First-principles data

compound & space group & system & method & remark & result \\
\hline
cleavage of the Ge–Si bond by aqueous OH⁻ in the Ge(SiH$_{3}$)(OH)$_{2}$-SiH$_{3}$ cluster model of SiGe & - & 4 further explicit waters, etchant at 1 mol/L, associative path & r2SCAN-D4/SMD//B3LYP-D4 & this method missed its lab check & Gibbs energy of the product complex relative to the separated reactants (25 °C) -21.3 kJ/mol \\
Si-I & - & Bi-vacancy complex (BiSi–VSi), charge +1, spin 1, about Cs symmetry, nucleus: Si with 4 Si at 2.35 to 2.36 Å, 3.82 Å from the atom with the most spin, mean of 4 alike & DFT-HSE06 & the ground state is unsure; the isotropic part lacks core polarization & principal ²⁹Si hyperfine value (smallest in size) -8.50 MHz; principal ²⁹Si hyperfine value (middle in size) -8.84 MHz; principal ²⁹Si hyperfine value (largest in size) -14.8 MHz \\
a regular Si atom (as a self-trapping site) near the interface of nitrided SiO2 on Si(001) & - & 2.8 Å into the amorphous SiO2 from interface 1, at a site bonded to 2 N + 2 O & HISS & one site in one model; shallow levels aren't counted & stable charge across the gap of Si 0.00 e \\
oxygen interstitial close to the amorphous HfO$_{2}$/amorphous In$_{3}$GaZn$_{2}$O$_{8}$ interface & - & 0.8 Å into the amorphous HfO2 from interface 2, bonded to 3 Hf + 1 Zn at charge 0, bonded to 3 Hf + 1 Zn at charge -2 & TASK & one site in one model; shallow levels aren't counted & stable charge with the Fermi level at the VBM of amorphous In3GaZn2O8 0.00 e; stable charge with the Fermi level at the CBM of amorphous In3GaZn2O8 -2 e \\
amorphous InGaO_x (In/Ga = 1/5) & - & O atom (bonded to 3 Ga at 1.81 to 1.95 Å), defect-free, quenched sample 4 & r2SCAN with semicore states & such values missed their lab check; a learned potential made the glass & quadrupole coupling C_Q of ¹⁷O 4.77 MHz \\
hydroxylated (-111) surface of monoclinic HfO$_{2}$ with 2.3 terminal OH/nm² and 2.3 bridging OH/nm² & - & band of the Hf-O stretch of OH bonded to two Hf (mixed with the bend of OH bonded to two Hf; antisymmetric Hf-O stretch of O bonded to four Hf; the higher in wavenumber of 2 such; one mode per cell) at the reacting site after the step O-HfCl3* + H2O → O-HfCl2(OH)* + HCl (earlier: HfCl4 binds at O-H and loses Cl as HCl), 1.3 nm² cell & DFT-PBEsol & not checked against measurements; the product may have lower forms & infrared intensity (per cell, field normal to the surface) 7.3 km/mol \\
Ti-site-substituted CaTiO$_{3}$ in the perovskite structure (1 C per 8 f.u.) & - & stress-free, space group P1 & r2SCAN+rVV10 & not checked against measurements & mean bond length of Ca 2.454 Å; shortest bond of Ca 2.263 Å; effective coordination number of Ca 7.6; largest displacement of Ca from its ideal site 0.48 Å; mean bond length of Ti 1.930 Å; shortest bond of Ti 1.719 Å \\
short-circuited capacitor of tetragonal P4mm PbTiO$_{3}$(001) with O-terminated IrO$_{2}$(110) electrodes & - & 11 cation planes thick, ending in TiO2, rutile IrO2 strained to fit the film, abrupt single-domain model, planes counted from the interface that the polarization points away from & r2SCAN+rVV10 & not checked against measurements; an electrode reconstructed & mean cation Bader charge in cation plane 1 2.24 e; mean cation Bader charge in cation plane 2 1.43 e; mean cation Bader charge in cation plane 3 2.28 e; mean cation Bader charge in cation plane 4 1.43 e; mean cation Bader charge in cation plane 5 2.29 e; mean cation Bader charge in cation plane 6 1.43 e \\
amorphous InZnO_x (In/Zn = 5/1) & - & Zn atom (bonded to 4 O at 1.91 to 2.01 Å), defect-free, quenched sample 5 & r2SCAN with semicore states & such values missed their lab check; a learned potential made the glass & quadrupole coupling C_Q of ⁶⁷Zn -20.7 MHz \\
4H-SiC & P6$_{3}$mc & B–vacancy defect pair (BC–VSi), on the hexagonal site of Si and the quasi-cubic site of C, net spin 1 μB at charge 0 and 2 μB at charge -1, in a metastable form at charge 0 & DD-r2SCAN & the same atoms are lower as another defect; may be a broken-symmetry spin state & mass-weighted displacement ΔQ between the charge states (0/-1) 0.93 amu^½ Å; largest displacement of an atom between the charge states (0/-1) 0.18 Å \\
a-InGaZnO (In:Ga:Zn = 1:1:4) & - & O atom (bonded to 3 In and 1 Zn; 3.11 Å from the defect) at an O vacancy with one H 4.2 Å away (charge -1; as H on metal; the missing O was bonded to 4 Zn; the metals nearest to the vacant site are Zn at 1.5 Å, Zn at 1.7 Å, In at 2.1 Å, Zn at 2.7 Å and Zn at 3.3 Å) & LAK on r2SCAN geometries & such values missed their lab check; a learned potential made the glass; it may ionize in a larger cell; metals trap two of the electrons, and in HSE06 such forms are almost never as stable as charge +1 & quadrupole coupling C_Q of ¹⁷O -2.20 MHz \\
elementary step CH$_{3}$CH(CH$_{3}$)OH* + * → CH$_{3}$CH(CH$_{3}$)O* + H* on Co(0001) & - & - & harmonic transition-state theory on rev-vdW-DF2 & this method missed its lab check on barriers & log10 of the forward rate constant in s⁻¹ (200 °C) 6.9; log10 of the forward rate constant in s⁻¹ (300 °C) 8.0; log10 of the forward rate constant in s⁻¹ (400 °C) 8.7; log10 of the backward rate constant in s⁻¹ (300 °C, per site at unit coverages) 0.2; log10 of the reaction probability per collision from the gas (300 °C) -2.8 \\